DFT results

Calculations on Al1 C1 Ti2 Y1 (P4/mmm) with PBEsol (remark: doubtful: the cell and its end members may not have kept one structure) yield a ΔE_mix vs. Pm-3m Y3AlC and Pm-3m Ti3AlC of 139.1 meV atom⁻¹.